First-principles data

## V₂SmK₂RbO₈ in P3̄m1, ion: Cu, by: interstitial, directions: 1
a learned potential (on structures that it relaxed and DFT didn't) results
MLIP migration barrier of interstitial Cu along the lowest-energy path: 0.592 eV

## orthorhombic V$_3$Si$_2$O$_8$ in Cmce, ion: Cu, by: interstitial, directions: 1
a learned potential (on structures that it relaxed and DFT didn't) results
MLIP migration barrier of interstitial Cu along the lowest-energy path: 0.996 eV

## tetragonal ZnAl$_2$GeN$_4$ in I$\bar{4}$2m, ion: Cu, by: interstitial, directions: 1
a learned potential (on structures that it relaxed and DFT didn't) results
MLIP migration barrier of interstitial Cu along the lowest-energy path: 1.42 eV